Simulation summary

Q: What does DFT-PBEsol give for tetragonal CsAgC₂ (space group P4₂/mmc)?
A: The enthalpy of formation is 0.42 eV per atom.